With revTPSS, we obtain for SnGe4CSi2 (P1) (remark: doubtful: it includes the strain energy of another functional's geometry) a SnGe5Si2–SnC5Si2 mixing energy (I-4 endmembers as reference) of 53.86 meV per atom.